DFT results

ilmenite-type sodium metaniobate, V_Nb⁰, 40 atoms per supercell
functional: DFT-PBEsol
total magnetization of the cell: 5 Bohr magnetons
max. atomic spin moment m_s: 0.810 Bohr magnetons

SnSi2Ge3 (P3m1), (11-20) surface, 8.2 Å film, hydrogen-capped
functional: DFT-PBE
slab thickness between the outermost non-H nuclei: 6.525 Å
closest contact distance among atoms other than hydrogen: 2.374 Å

MgZn2O3 (Imm2), Zn_Mg⁰, +1% biaxial strain in the (100) plane (cubic {110}), 30-atom supercell, referenced to the pure elements
functional: WC
remark: doubtful: it includes the strain energy of another functional's geometry
ΔE_f: 2.41 eV

ordered Al0.75Ga0.25P0.5As0.5 (Pm)
functional: LAK
remark: doubtful: it includes the strain energy of another functional's geometry
formation energy per atom: -0.62 eV atom⁻¹

A15 trimolybdenum silicide, N_i⁰, 32 atoms per supercell
functional: DFT (LDA)
maximum host-atom displacement: 0.399 Å

Sc3InGa2N6 (Cm), C_N (next to 1 Ga and 5 Sc), 1/12 substitution
functional: DFT (LDA)
remark: doubtful: it includes the strain energy of another functional's geometry
substitution energy: 4.39 eV

wurtzite AlP (P63mc), (10-10) surface, 6.7 Å film
functional: DFT-HSE06
electron affinity χ: 3.65 eV

zinc aluminum selenide (I-4), Ge_Al (site 2 of 2), 25% Ge substitution
functional: DFT-r2SCAN
lattice parameter along the a axis: 5.630 Å
lattice constant c: 10.94 Å
average distance from the dopant site to its 4 nearest neighbors: 2.539 Å
relative change in mean atomic volume: 2.410 %

RhPd (P-6m2)
functional: DFT-PBE
mean density of states in a window of roughly ±0.4 eV centred on E_F: 1.972 states/eV per atom

ordered RbTa0.5Nb0.5O3 (I4mm)
functional: SevenNet-l3i5+D3(BJ) (machine-learned potential)
formation energy per atom: -2.53 eV atom⁻¹

MoSeTe (P21/m), 2D slab, layer count 5
functional: r²SCAN+D3(BJ)
mean density of states in a window of roughly ±0.2 eV centred on E_F: 0.307 states/eV per atom

GaAlO3 (R-3), (11-20) surface, 9.9 Å film
functional: DFT-PBE
electron affinity χ: 4.87 eV